First-principles data

r2SCAN run on monoclinic calcium lanthanum palladium germanide (CaLaPdGe2) (C2/m, no. 12) finished: interband ε2 (0.5 eV) = 26, interband ε2 (0.75 eV) = 19, interband ε2 (1 eV) = 19, interband ε2 (1.25 eV) = 19, interband ε2 (1.5 eV) = 18, interband ε2 (2 eV) = 14